Formula  Symmetry  Case  Method  Remark  Ionization potential (IP) [eV]
SrRuAlO6  P312  (11-20) surface, 5.0 Å film  HSEsol  doubtful: this k-mesh is coarse for a metal  7.0